Calculated properties

compound  symmetry  functional  mass per unit volume [g/cm^3]  energy above the convex hull of competing phases [meV atom⁻¹]  cohesive energy [eV per atom]  N(EF) [per eV per atom]
SrPd5Si  No. 123  DFT (r2SCAN)  8.98  106  4.39  0.20